crystal	symmetry	functional	result
Sr2P7Br	P2_13	DFT (r2SCAN)	average Bader charge of Sr 1.55 e; average Bader charge of P -0.33 e; average Bader charge of Br -0.79 e
C15H15NO4	P-1	r2SCAN+rVV10	average Bader charge of C 0.26 e; average Bader charge of H 0.15 e; average Bader charge of O -1.21 e; average Bader charge of N -1.25 e
Ca2NbVO6	P-1	r2SCAN+U	average Bader charge of Ca 1.61 e; average Bader charge of Nb 2.82 e; average Bader charge of V 1.99 e; average Bader charge of O -1.34 e
AgWAsO6	P-31c	DFT (r2SCAN)	average Bader charge of Ag 0.82 e; average Bader charge of W 3.11 e; average Bader charge of As 2.86 e; average Bader charge of O -1.13 e
Pd3Au2Sn2	C2/m	DFT (r2SCAN)	average Bader charge of Pd -0.29 e; average Bader charge of Au -0.37 e; average Bader charge of Sn 0.80 e
BaLaNi4Si2	P-6m2	DFT (r2SCAN)	average Bader charge of Ba 1.15 e; average Bader charge of La 1.46 e; average Bader charge of Ni -0.55 e; average Bader charge of Si -0.20 e
Ti5C4O	R-3m	DFT (r2SCAN)	average Bader charge of Ti 1.78 e; average Bader charge of C -1.87 e; average Bader charge of O -1.46 e
Cs3LuSb2O6	P-3m1	DFT (r2SCAN)	average Bader charge of Cs 0.82 e; average Bader charge of Lu 2.27 e; average Bader charge of Sb 1.71 e; average Bader charge of O -1.36 e